Computed values

With TPSS, we obtain for Ca2Al4SeS7 [Pm] (remark: doubtful: it includes the strain energy of another functional's geometry) a formation energy referenced to the Cccm phases of CaAl2Se4 and CaAl2S4 of 4.645 meV/atom.